We ran r2SCAN on NpNdCs₂O₆ (No. 225) and found that its formation energy is -2.76 eV/atom.
We ran r2SCAN on Pd₄Hf₃Sc (No. 6) and found that its formation energy is -0.72 eV/atom.
When CuPt₃La₂Sb₄ (No. 115) is calculated with r2SCAN, the formation energy is -0.90 eV/atom.
When Ni₆AgS₈ (No. 148) is calculated with r2SCAN, the formation energy is -0.36 eV/atom.
When CoEr₂BaO₅ (No. 71) is calculated with r2SCAN+U, the formation energy is -3.19 eV/atom.
When In₅CoTm (No. 123) is calculated with r2SCAN, the formation energy is -0.28 eV/atom.
We ran r2SCAN on Dy2ReB6 (Pbam) and found that its formation energy is -0.70 eV/atom.
We ran r2SCAN on CuSc₂Sb₄ (No. 115) and found that its formation energy is -0.57 eV/atom.